## Cl6PuRb2 (10-10) [P-3m1], 18.8 Å thick
DFT (PBEsol) results
net magnetic moment μ: 0.44 μB/atom

## Ge2Ru3V (1 0 1) [P4/mmm], 8.5 Å thick
hybrid DFT (HSE06) results
net magnetic moment μ: 0.09 μB/atom

## Y2FeIrGa4 [Amm2], (010) surface, 8.4 Å film
HISS results
remark: not the ground state
net magnetic moment μ: 0.38 μB/atom

## C2Cr4PZn (11-20) [P-6m2], 4.3 Å thick
DFT (PBEsol) results
net magnetic moment μ: 0.26 μB/atom

## As2CoCr (1 0 0) [Pmn21], 6.9 Å thick
rMS-RPBEl results
net magnetic moment μ: 0.90 μB/atom

## FeGeMn2 (1 1 0) [F-43m], 8.0 Å thick
HISS results
net magnetic moment μ: 2.50 μB/atom

## GaRh2V [I4/mmm]
DFT-LDA results
net magnetic moment μ: 0.00 μB/atom

## CrRh3 (1 0 0) [I4/mmm], 7.5 Å thick
DFT (r2SCAN) results
net magnetic moment μ: 0.49 μB/atom

## NdCo2P2 [I4/mmm], (101) surface, 7.1 Å film
BEEF-vdW results
net magnetic moment μ: 0.70 μB/atom

## Cr2Pt4Rh3 (0 0 1) [C2/m], 22.9 Å thick
DFT (PBEsol) results
remark: not the ground state
net magnetic moment μ: 0.30 μB/atom

## Fe2MnNi2Pd (1 1 0) [P4mm], 7.4 Å thick
vdW-DF results
net magnetic moment μ: 1.86 μB/atom

## Fe2Pt3 (1 0 0) [Fdd2], 9.2 Å thick
r²SCAN+rVV10 results
net magnetic moment μ: 1.55 μB/atom

## CoSSe (0 0 1) [P213], 5.6 Å thick
vdW-DF-cx results
net magnetic moment μ: 0.33 μB/atom

## CoAg [P3m1], (11-20) surface, 8.1 Å film
DFT (PBEsol) results
net magnetic moment μ: 0.86 μB/atom

## Cr2Rh5 (0 0 1) [C2/c], 6.7 Å thick
DFT (PBEsol) results
net magnetic moment μ: 0.27 μB/atom

## RhCo5Ni2 [Pmmn]
vdW-DF2 results
net magnetic moment μ: 1.32 μB/atom